Computed values

We ran HSE06 on ZrAgAl [P-6m2] (+1.5% [0001] uniaxial strain, lateral dimensions fixed) and found that its density of states within about 0.2 eV of the Fermi level is 0.448 states/eV per atom, its mean Fermi velocity is 5.073 10⁵ m/s, its energy relative to the unstrained cell is 2.164 meV/atom and its uniaxial stress, positive in tension is 2.135 GPa.
We ran rev-vdW-DF2 on Hf3TaRh2 [P4/mmm] and found that its density of states within about 0.2 eV of the Fermi level is 0.665 states/eV per atom.
When PtNi3Al4 [Cmmm] is calculated with LDA, the density of states within about 0.2 eV of the Fermi level is 0.366 states/eV per atom.
When Y3Au2Ga [P4/mmm] is calculated with rMS-RPBEl, the density of states within about 0.2 eV of the Fermi level is 0.549 states/eV per atom.